First-principles data

Within MACE-MPA-0 (machine-learned potential), Mn2WGe [P4/mmm, #123] (remark: without LO-TO splitting) is found to have a highest-frequency Γ mode without LO–TO splitting of 218 cm-1.
Within PBEsol, CaSiOSe2 [P2_12_12_1, #19] (remark: without LO-TO splitting) is found to have a highest-frequency Γ mode without LO–TO splitting of 916 cm-1.
Within SevenNet-l3i5 (machine-learned potential), Hf4C2TeSe [P-6m2, #187] (remark: without LO-TO splitting) is found to have a highest-frequency Γ mode without LO–TO splitting of 592 cm-1.
LiNaFr2Te2 [P-4m2, #115] was studied in PET-MAD-S 1.6 (machine-learned potential) (remark: without LO-TO splitting), where its highest-frequency Γ mode without LO–TO splitting equals 245 cm-1.